At the r²SCAN level, V_O–H complex near the a-SiO2/a-InGaZnO4 interface (2.2 angstroms inside the InGaZnO4 (amorphous) from interface 2) (remark: one site in one model; the defect moves or rebonds away from this site; an unsure charge correction; a lower structure may be missing; the passivant doesn't stay bonded at the defect; binding against interstitial H probably comes from the glass's unlike sites, not an attraction; includes a wider rearrangement of the stack; not checked against measurements) shows an E_B, positive when bound, relative to interstitial H 6.0 Å deep in amorphous InGaZnO4, E_F at the centre of the amorphous InGaZnO4 gap of 0.65 eV.